Calculated properties

ordered Ba0.5Ca0.5As [#187] ([1-100] axis strained uniaxially by +2%) was studied in PBEsol, where its minimum optical phonon frequency ω_min at the Γ point (imaginary modes negative) equals 89.96 cm-1.

Within PBEsol, Ti2PdCu [P4/mmm] is found to have a calculated band gap E_g of 0.00 eV.

Within GFN1-xTB (tight binding), WSSe [#160] (+1% equibiaxial strain in (0001)) (remark: doubtful: it relaxed to a cell whose proportions differ from the given one's by over 8%) is found to have a minimum optical phonon frequency ω_min at the Γ point (imaginary modes negative) of 212.0 cm-1.

Within r²SCAN, LaHfNbO6 [#163] (+1% equibiaxial strain in (0001)) is found to have a perpendicular strain ε_⊥ along the (0001) normal of -1.249 %.

Within MEAM (force field), Pt3Cu [#139] is found to have a volume per atom of 14.4 Å3/atom.

Within PBEsol, KNa2SbO4 [#121] (fixed RbNa2SbO4 cell) is found to have a minimum optical phonon frequency ω_min at the Γ point (imaginary modes negative) of 85.48 cm-1, an average high-frequency dielectric constant of 2.834, a zero-frequency electronic refractive index (directional average) of 1.683 and an extraordinary minus ordinary refractive index of 0.015.

Within LDA, HfV2O4 [I41/amd] is found to have a calculated minimum direct band gap of 0.607 eV.

CaLaZn3In [#156] (fixed BaLaZn3In cell) was studied in r²SCAN (remark: without LO-TO splitting), where its highest optical phonon frequency at Γ equals 156 cm-1.